Q: What does r2SCAN give for La<sub>2</sub>PdAl<sub>7</sub> intermetallic (space group I4<sub>1</sub>md)?
A: The modulus of elasticity in shear is 49.5 GPa, the Young's modulus is 124 GPa, the Poisson's coefficient ν is 0.25, the crystal density is 4.59 g cm⁻³, the bulk modulus is 81.3 GPa and the universal anisotropy index A^U is 0.32.

Q: What does r2SCAN give for Zr3AlO (space group Cmcm)?
A: The modulus of elasticity in shear is 81.1 GPa, the Young's modulus is 205 GPa, the Poisson's coefficient ν is 0.27, the crystal density is 6.10 g cm⁻³, the bulk modulus is 146 GPa and the universal anisotropy index A^U is 0.62.

Task: estimate the r2SCAN+U+rVV10 result for CrBr<sub>2</sub>Cl (space group C2/m).
Answer: modulus of elasticity in shear 12.3 GPa, Young's modulus 30.9 GPa, Poisson's coefficient ν 0.26, crystal density 4.02 g cm⁻³, bulk modulus 18.4 GPa and universal anisotropy index A^U 3.8

Q: What does r2SCAN give for Ca2PtSn3 (space group Cm)?
A: The modulus of elasticity in shear is 24.3 GPa, the Young's modulus is 64.2 GPa, the Poisson's coefficient ν is 0.32, the crystal density is 6.93 g cm⁻³, the bulk modulus is 59.5 GPa and the universal anisotropy index A^U is 0.53.

Task: estimate the r2SCAN+rVV10 result for monoclinic UK2Te3 (space group C2/m).
Answer: modulus of elasticity in shear 14.6 GPa, Young's modulus 36.7 GPa, Poisson's coefficient ν 0.26, crystal density 5.18 g cm⁻³, bulk modulus 25.3 GPa and universal anisotropy index A^U 1.1

Task: estimate the r2SCAN result for Ag<sub>2</sub>Ga<sub>2</sub>GeO<sub>6</sub> (space group C2/m).
Answer: modulus of elasticity in shear 37.1 GPa, Young's modulus 101 GPa, Poisson's coefficient ν 0.36, crystal density 6.26 g cm⁻³, bulk modulus 121 GPa and universal anisotropy index A^U 19

Q: What does r2SCAN give for Ta3Mo2Au (space group P4/mmm)?
A: The modulus of elasticity in shear is 63.0 GPa, the Young's modulus is 173 GPa, the Poisson's coefficient ν is 0.37, the crystal density is 15.1 g cm⁻³, the bulk modulus is 223 GPa and the universal anisotropy index A^U is 0.28.

Task: estimate the r2SCAN result for the indium chromium sulfide In<sub>7</sub>Cr<sub>9</sub>S<sub>24</sub> (space group Cm).
Answer: modulus of elasticity in shear 31.5 GPa, Young's modulus 82.0 GPa, Poisson's coefficient ν 0.30, crystal density 4.09 g cm⁻³, bulk modulus 68.4 GPa and universal anisotropy index A^U 0.61